Calculated properties

At the evGW0@r2SCAN level, SnIBr2 [C2/m, #12] shows a computed lowest direct bandgap of 4.598 eV.
At the PBEsol level, OsRu3Te4Se4 [C2/m, #12] (ε_[100] = +0.75%, uniaxial) shows a computed Eg of 0.00 eV.
According to r²SCAN, MgPb2Si2O7 [P-421m, #113] has an elastic-constant Debye temperature TD of 350.6 K.
At the HSE06 level, FeTeMoO6 [P21212, #18] (remark: not the ground state) shows a maximum atom-resolved spin moment of 3.576 Bohr magnetons.